At the r2SCAN+rVV10 with HSE06 band edges level, Fm-3m NiSi2(110) on Cmce BaB2Se6(001) (remark: this method failed a lab check: a barrier's change between two metals on one substrate) shows an E_c − E_F at the interface of 1.25 eV and an E_F − E_v at the interface of 1.34 eV.
At the r2SCAN+rVV10 with HSE06 band edges level, an Ir(110) (Fm-3m)/PbTi₃O₇(100) (P2₁/m) Schottky contact (remark: this method failed a lab check: a barrier's change between two metals on one substrate) shows an E_c − E_F at the interface of 1.00 eV and an E_F − E_v at the interface of 2.29 eV.
According to r2SCAN with HSE06 band edges, a film of Mo₂N on In₂AsP(001) (remark: this method failed its lab check) has an E_c − E_F at the interface of -0.14 eV and an E_F − E_v at the interface of 0.89 eV.
According to r2SCAN+rVV10 with HSE06 band edges, a NbAu₂(10-11) (P6/mmm)/ZnGeN₂(120) (Pna2₁) Schottky contact (remark: this method failed a lab check: a barrier's change between two metals on one substrate) has an E_c − E_F at the interface of 1.20 eV and an E_F − E_v at the interface of 2.07 eV.
At the r2SCAN+rVV10 with HSE06 band edges level, a MoP₂(010) (Cmc2₁)/ZrO₂(100) (Pca2₁) Schottky contact (remark: this method failed a lab check: a barrier's change between two metals on one substrate) shows an E_c − E_F at the interface of 0.89 eV and an E_F − E_v at the interface of 4.61 eV.
At the r2SCAN+rVV10 with HSE06 band edges level, a Nb(100) (Im-3m)/BiGaO₃(001) (Pcca) Schottky contact (remark: this method failed a lab check: a barrier's change between two metals on one substrate) shows an E_c − E_F at the interface of 0.45 eV and an E_F − E_v at the interface of 2.49 eV.
At the r2SCAN with hybrid band edges level, amorphous SiO₂ in contact with 3C-SiC (remark: a learned potential made the glass; this method failed its lab check) shows an electron tunneling barrier of 3.473 eV and a hole tunneling barrier of 4.136 eV. Experimentally, the interface of SiO2 with SiC (3C) has a conduction band offset of 3.6 eV (SiO2's edge is the higher) and a valence band offset of 2.9 eV (SiC's edge is the higher).
At the r2SCAN+rVV10 with HSE06 band edges level, an Au(100) (Fm-3m)/SrBi₂O₄(100) (C2/m) Schottky contact (remark: this method failed a lab check: a barrier's change between two metals on one substrate) shows an E_c − E_F at the interface of 1.80 eV and an E_F − E_v at the interface of 1.74 eV.
According to r2SCAN+rVV10 with HSE06 band edges, a Ta(110) (Im-3m)/SrTiN₂(001) (P4/nmm) Schottky contact (remark: this method failed a lab check: a barrier's change between two metals on one substrate) has an E_c − E_F at the interface of -0.08 eV and an E_F − E_v at the interface of 1.99 eV.
According to r2SCAN with HSE06 band edges, Mo3Si on CdTe(001) (remark: this method failed a lab check: a barrier's change between two contacts on one III–V crystal; this method failed a lab check: a barrier's change between two nitrides or other such compounds on Si or Ge) has an E_c − E_F at the interface of 0.35 eV and an E_F − E_v at the interface of 0.89 eV.
At the r2SCAN with HSE06 band edges level, a film of Ni₃Sb on AlN(10-10) (remark: this method failed its lab check) shows an E_c − E_F at the interface of 2.90 eV and an E_F − E_v at the interface of 2.71 eV.
At the r2SCAN with HSE06 band edges level, HfSi on Si(001), with segregated Ge (remark: this method failed its lab check) shows an E_c − E_F at the interface of 0.38 eV and an E_F − E_v at the interface of 0.74 eV.
According to r2SCAN+rVV10 with HSE06 band edges, a Zr(0001) (P6₃/mmc)/Ge₂Sb₂Te₅(0001) (P-3m1) Schottky contact (remark: this method failed a lab check: a barrier's change between two metals on one substrate) has an E_c − E_F at the interface of 0.03 eV and an E_F − E_v at the interface of 0.30 eV.
According to r2SCAN with hybrid band edges, amorphous P₀.₈Dy₀.₂O₁.₆₇N₀.₄₂ in contact with GaN (remark: a learned potential made the glass; this method failed a lab check: barrier for electrons; 4f levels left out) has an electron tunneling barrier of 4.137 eV.
According to r2SCAN with HSE06 band edges, GdSi on diamond(001) (remark: this method failed its lab check; 4f levels left out) has an E_c − E_F at the interface of 4.33 eV and an E_F − E_v at the interface of 0.96 eV.
At the r2SCAN+rVV10 with HSE06 band edges level, Au(001) on Y2SiO5(−111) (X2 oxyorthosilicate structure) shows an E_c − E_F at the interface of 3.60 eV.